Simulation summary

[DFT (PBEsol)] (110)-oriented L21 GaNi₂V surface, 6.1 Å film: electronic DOS in a window of about ±0.2 eV centered on the Fermi energy = 1.223 states/eV per atom